| Crystal | Symmetry | System | Functional | Volume [Å³ per atom] |
|---|---|---|---|---|
| AlPt₂Sc₃ | Immm | biaxial ε_∥ = -3%, (001) plane | MACE-MPA-0 (machine-learned potential) | 18.6 |
| Ag₃AuSeTe | R3 | - | r2SCAN | 24.0 |
| AlBa₂O₆Ta | Fm3̄m | ε_[001] = +1%, uniaxial | r2SCAN | 12.7 |
| GeMgN₂ | R3̄m | - | PET-OMAD-S (machine-learned potential) | 9.5 |